o-HfO$_2$ (No. 29), N-on-O substitution, at the O site with 3 Hf neighbors (average distance 2.10 Å), spin moment 0 μB in the +3 charge state and 1 μB in the +2 charge state by HSE06 + one-dimensional multiphonon theory (remark: it has rearranged away from the named sites; a lower electronic state was found; the carrier changes its orbital on the way; one vibration describes it poorly; from an extrapolated curve; near or past the s-wave limit, so it only shows fast capture; such values missed their lab check badly, and real capture can be far faster) -> direct multiphonon capture cross-section at 300 K (electron capture at charge +3) 5.7e-13 cm², direct multiphonon capture cross-section at 150 K (electron capture at charge +3) 1.2e-12 cm², direct multiphonon capture cross-section at 450 K (electron capture at charge +3) 3.5e-13 cm², direct multiphonon capture coefficient at 300 K (electron capture at charge +3) 4.8e-06 cm³/s, activation energy of the capture cross-section near 300 K (electron capture at charge +3) -0.03 eV